[r2SCAN meta-GGA] Ge3P4 (No. 215), Ge_P^{×} center, 28-atom cell: average nearest-neighbor outward relaxation at the defect site = 0.002 angstrom, largest displacement of a host atom = 0.059 angstrom
[GGA-PBEsol] KCO2H (No. 63), (100) surface plane, 8.8 Å film: ionisation energy = 6.73 eV
[r2SCAN+SOC] BiTi2 (No. 139), Pb_Bi center, 1 in 10: electronic DOS in a window of about ±0.4 eV centered on the Fermi energy = 1.138 states/eV per atom
[HISS] MnGdCsSe3 (No. 63), Cl_Se center (next to 2 Mn), 1 in 18 (remark: not the ground state): calculated max. energy gap near EF = 2.219 eV, total spin magnetic moment of the cell = 71 μB, maximum atom-resolved spin moment = 7.044 μB
[r2SCAN meta-GGA] Al3Zn4 (No. 176), Al_Zn^{×} center (next to 3 Al and 9 Zn), 28-atom cell: electronic DOS in a window of about ±0.4 eV centered on the Fermi energy = 0.346 states/eV per atom
[GGA-PBEsol] MnTlSbI6 (No. 149), (11-20) surface plane, 7.5 Å film: γ_surf = 0.10 J m⁻²
[GGA-PBEsol] Os3ZrB2 (No. 191): electronic DOS in a window of about ±0.4 eV centered on the Fermi energy = 0.608 states/eV per atom, maximum zone-centre phonon frequency ω_max of the modelled cell = 736.6 cm-1
[r2SCAN meta-GGA] ordered Ta0.625Nb0.375W (No. 35): formation enthalpy = -0.05 eV atom⁻¹
[r2SCAN meta-GGA] TaRuCo (P63/mmc), neutral Co vacancy, 36-atom cell, from the pure elements: defect formation energy = 0.68 eV
[HSE06 hybrid DFT] CaWO4 (I41/a), (101) surface, 4.7 Å film: calculated band gap Eg = 6.61 eV
[r2SCAN+rVV10] ordered In0.5Ga0.5S (No. 11): electron effective mass = 0.36 m_e
[rMS-RPBEl] TaPd6Al (P4/mmm), In substituting for Pd (next to 4 Al and 8 Pd), 1 in 24 (remark: doubtful: it includes the strain energy of another functional's geometry): substitution energy E_sub = 1.01 eV
[r2SCAN meta-GGA] Ir3Si (No. 140), Ge_Si center, 25% Ge: electronic DOS in a window of about ±0.4 eV centered on the Fermi energy = 0.546 states/eV per atom
[PET-OMat-S (machine-learned potential)] samarium oxysulfide (No. 164), (10-11) surface plane, 8.9 Å film: γ_surf = 1.37 J m⁻²
[SOGGA] PbZrO3 (Imma), neutral O interstitial, 30-atom cell: total spin magnetic moment of the cell = 2 μB, maximum atom-resolved spin moment = 0.915 μB
[GGA-PBEsol] SnGa3Au4Ca2 (No. 115), V_Ca^{×} center, 30-atom cell, from the pure elements (remark: doubtful: it relaxed to a cell whose proportions differ from the given one's by over 8%): defect formation energy = 3.18 eV
[r2SCAN meta-GGA] In2Pd3Sb, (110)-cut slab, about 12 Å thick (on the ordered crystal's own axes), with Ga for the outermost In: electronic DOS in a window of about ±0.2 eV centered on the Fermi energy = 0.449 states/eV per atom
[GGA-PBEsol] Fe2Ru2V3 (No. 166), (0001) surface plane, 17.7 Å film: γ_surf = 3.07 J m⁻²
[HSE06 hybrid DFT] HfTiNi2Si2 (Cm): lattice parameter along the a axis = 3.976 angstrom, lattice constant c = 19.55 angstrom, ρ = 7.442 g/cm³, nearest-neighbor distance averaged over all atoms = 2.386 angstrom, Si–neighbour distance averaged over the 4 closest atoms = 2.438 angstrom
[B3LYP] PtIrBaO6 (No. 149), Pt_i^{×} center, 27-atom cell: calculated E_gap (HOMO-LUMO) = 0.659 eV, total spin magnetic moment of the cell = 5 μB, maximum atom-resolved spin moment = 0.752 μB
[r2SCAN meta-GGA] Al4CoTi (No. 38), C_i^{×} center, 36-atom cell, from the pure elements: defect formation energy = 1.14 eV
[GGA-PBEsol] In2NiPd (No. 225), (110) surface plane, 4.5 Å film: γ_surf = 1.02 J m⁻²
[r2SCAN meta-GGA] Mo4BSi (No. 124), (101) surface plane, 7.4 Å film: γ_surf = 2.68 J m⁻²
[AK13] Sb4SSe3Te2 (No. 8): calculated max. energy gap near EF = 0.639 eV, calculated E_gap (HOMO-LUMO) = 0.639 eV